{"formula": "CH2CHC/Rh(100)", "xc": "RPBE//rev-vdW-DF2", "remark": "the same calculation in rev-vdW-DF2 missed its lab check", "formation energy (reference species: CH4(g), H2(g)) [eV]": 3.41}
{"formula": "CH2CH2I on MeCp-covered Ir(111) (MeCp coverage 1.9 nm⁻²)", "case": "A = 1.61 nm²", "xc": "r²SCAN+rVV10//rev-vdW-DF2", "remark": "the same calculation in rev-vdW-DF2 missed its lab check on clean surfaces", "formation energy E_f with respect to gaseous CH4, HI and H2 [eV]": 0.63}